| Crystal | Symmetry | Theory | Slope of ln(magnetic moment) vs. ln(volume) | Incompressibility K [GPa] |
|---|---|---|---|---|
| SnTi5Zn2 | I4/mmm | DFT (r2SCAN) | 1.44 | 115 |